O₈SiZr₃ (I4̄2m), aluminum on the silicon site, growth conditions giving the lowest defect formation energy / r2SCAN with HSE06 band edges / charge-state +1 formation energy (E_F at the VB maximum) 0.80 eV / charge-state -1 formation energy (E_F at the VB maximum) 2.40 eV
In₂NZr₄ (I4₁/amd), paired In-on-Zr and Zr-on-In antisites, charge: 0 / DFT (r2SCAN) / ΔE for site exchange of a nearby atom pair 2.19 eV
Ba₄Hf₃O₁₀ (I4/mmm), potassium on the barium site, Wyckoff position 4e at (0, 0, 0.3) / r2SCAN with HSE06 band edges / no. of unpaired electrons for defect charge +1 0.00 / no. of unpaired electrons for defect charge 0 1 / no. of unpaired electrons for defect charge -1 0.00
In₃Mg₅ (111) surface (Fmmm), terminated by half a plane of In, with Mg, In and Mg beneath / DFT (r2SCAN) / γ_surf 0.69 J/m2
CuPt-ordered GaAs₀.₅P₀.₅, oxygen on the arsenic site / r2SCAN with HSE06 band edges (remark: further charges may be stable) / (1+/1−) defect level above the top of the valence band 1.01 eV / (1+/1−) defect level below the bottom of the conduction band 0.84 eV
α-aluminum(III) oxide (R3̄c), yttrium–yttrium complex (Y(Al)–Y(Al)) / hybrid DFT (HSE06) (remark: shallow levels aren't counted) / highest stable charge state q_max 2 e / minimum stable defect charge q -1 e
ordered CuIn₀.₅Al₀.₅Se₂ (I4̄2m), tin on the indium site / r2SCAN with HSE06 band edges / 0–0 transition energy for hole capture starting from charge state 0 0.82 eV / relaxation energy for hole capture in charge state 0 0.26 eV / mean phonon energy ħω for hole capture at q = 0 22 meV / S (Huang–Rhys, lower bound) for h⁺ capture at q = 0 12.1 / classical activation energy for non-radiative capture of a hole by the defect with charge 0 0.30 eV / vertical emission energy for radiative hole capture by the 0 state 0.56 eV
Sr2CaI6 (C2/m) / r2SCAN+rVV10 / E_hull 14 meV per atom / cohesive energy (E_coh) 3.55 eV atom⁻¹ / crystal density 4.12 g/cm^3 / formation energy with SOC -1.880 eV atom⁻¹
Al₄Cr₂O₉ (0001) surface (P3̄c1), Al-terminated, with 3 O beneath / r2SCAN+U / site-projected magnetic moment of the outermost Cr atoms 2.32 μB
Fe₂NdSi₂ (001) surface (I4/mmm), Si-terminated, with 2 Fe beneath / DFT (r2SCAN) / WF 4.53 eV
GaVO4 (Cmcm), interstitial O / hybrid DFT (HSE06) / (1+/0) defect level above the top of the valence band 1.65 eV / donor ionization energy (1+/0) 3.12 eV / (0/2−) defect level above the top of the valence band 3.43 eV / (0/2−) defect level below the bottom of the conduction band 1.33 eV
AlSe₃Si (101̄2) surface (P3̄1m), terminated by half a plane of Se, with half a plane of Se, AlSi, half a plane of Se and 2 Se beneath, from the bulk band edges / hybrid DFT (HSE06) / ionization potential 6.39 eV
zinc-blende Si₀.₅Ge₀.₅ (F4̄3m), boron–phosphorus complex (B(Si)–P(Ge)), long-range-ordered alloy / hybrid DFT (HSE06) (remark: B_Si–P_Ge(0) can rearrange into a lower defect) / μ_spin(q = 0) 0 μB
AuCaMg₂ (001) surface (Cmcm), Mg-terminated, with CaAu beneath / DFT (r2SCAN) / γ_surf 0.86 J/m2
C₆H₃N₂SBr (P1̄), oxygen on the nitrogen site, 2i site at (0.31, 0.73, 0.94) / r2SCAN+rVV10 with HSE06 band edges (remark: further charges may be stable) / zero-phonon line energy E_ZPL for capture of an electron by the defect with charge +1 2.21 eV / relaxation energy E_rel (electron capture, initial charge +1) 0.20 eV / mean phonon energy of the q → q − 1 electron-capture transition with q = +1 88 meV / classical electron capture barrier ΔE_b (initial charge +1) 5.01 eV / free-to-bound emission peak (radiative electron capture, initial q = +1) 2.01 eV / FWHM at 300 K of the luminescence from electron capture by a centre of charge +1 0.32 eV
Pt₂Si₂Tm (101) surface (I4/mmm), terminated by half a plane of Tm, with Pt beneath / DFT (r2SCAN) / γ_surf 1.41 J/m2
Y4Ge3 (I-43d), (100) surface, ending in half a plane of Y over Ge and, on the other side, ending in half a plane of Y over 2 Ge / DFT (r2SCAN) / average surface energy 1.27 J/m2 / average isotropic surface stress (positive = tensile) 0.6 N/m
K3NaTh2O6 (C2/c), N on O's site, site 8f at 0.15 0.27 0.65 / r2SCAN with HSE06 band edges / FWHM at 300 K of the luminescence from electron capture by a centre of charge 0 0.58 eV
rutile ZnF2 (P42/mnm), interstitial Zn, in the growth that favours it most / r2SCAN with HSE06 band edges / formation energy with the Fermi level at midgap -0.45 eV
BiSe₃Y (P2₁/m), selenium monovacancy, Wyckoff position 2e at (0.75, 0.25, -0.02) / r2SCAN+rVV10 with HSE06 band edges (remark: further charges may be stable) / zero-phonon line energy E_ZPL for capture of an electron by the defect with charge +2 1.11 eV / relaxation energy E_rel (electron capture, initial charge +2) 0.43 eV / mean phonon energy of the q → q − 1 electron-capture transition with q = +2 16 meV / lower-bound Huang-Rhys factor for capture of an electron by the defect with charge +2 27.2 / classical electron capture barrier ΔE_b (initial charge +2) 0.27 eV / free-to-bound emission peak (radiative electron capture, initial q = +2) 0.68 eV
ZnSnF6 (R-3), (10-14) surface, ending in half a plane of F over half a plane of F and ZnSnF2, from the bulk band edges / hybrid DFT (HSE06) / electron affinity (EA) 5.69 eV
lanthanum calcium oxoborate (Cm), oxygen monovacancy, 2a site at x = 0.17, y = 0, z = 0.08, growth conditions giving the lowest defect formation energy / r2SCAN with HSE06 band edges / charge-state +2 formation energy (E_F at the VB maximum) -4.85 eV / charge-state +1 formation energy (E_F at the VB maximum) -1.96 eV / charge-state 0 formation energy (E_F at the VB maximum) 2.62 eV / charge-state -1 formation energy (E_F at the VB maximum) 8.00 eV / charge-state -2 formation energy (E_F at the VB maximum) 13.84 eV / charge-state -3 formation energy (E_F at the VB maximum) 20.11 eV
stillwellite-type LBGO (P3₁), fluorine on the oxygen site, 3a site at x = 0.55, y = 0.39, z = 0.66, growth conditions giving the lowest defect formation energy / r2SCAN with HSE06 band edges / charge-state +1 formation energy (E_F at the VB maximum) -2.09 eV / charge-state 0 formation energy (E_F at the VB maximum) 1.75 eV / charge-state -1 formation energy (E_F at the VB maximum) 4.50 eV
Ca2CuZn2P3 (P63/mmc), (0001) surface, ending in Zn over P, from the bulk band edges / DFT (r2SCAN) / electron affinity (EA) 3.42 eV